Crystal & Space group & Functional & C44 [GPa] & νH & vL (polycrystal) [km/s] & Speed of sound (shear waves, polycrystal) [km/s] & Elastic-constant Debye temperature TD [K] \\
\hline
NaLa2TaO6 & R3 & MACE-MPA-0+D3(BJ) (machine-learned potential) & 43.86 & 0.235 & 4.427 & 2.604 & 353.5 \\